Computed values

Crystal & System & Theory & Remark & Result \\
\hline
interstitial O near the interface of SiO$_2$ on Si$_{0.5}$Ge$_{0.5}$(001) strained to Si & 1.7 Å into the Si0.5Ge0.5 from interface 1, bonded to 2 Si at charge 0, bonded to 3 Si at charge -2 & HISS & one site in one model; its depth differs with its charge; the same calculation in HSE06 missed its lab check & spacing of the (q/q−1) and (q+1/q) charge transition levels, U_eff = ε(q/q−1) − ε(q+1/q), at q = -1 -4.19 eV \\
vacant Al site near the boundary between Al$_2$O$_3$ and Al$_{0.25}$Ga$_{0.75}$N(0001) & 3.4 Å into the Al0.25Ga0.75N from interface 1, the Ga face, (0001), of Al0.25Ga0.75N against Al2O3, at a site bonded to 4 N & TASK & one site in one model; the defect moves or rebonds away from this site; a broken-symmetry spin state; the same calculation in HSE06 missed its lab check & spacing of the (q/q−1) and (q+1/q) charge transition levels, U_eff = ε(q/q−1) − ε(q+1/q), at q = +2 -0.94 eV; spacing of the (q/q−1) and (q+1/q) charge transition levels, U_eff = ε(q/q−1) − ε(q+1/q), at q = +1 0.34 eV \\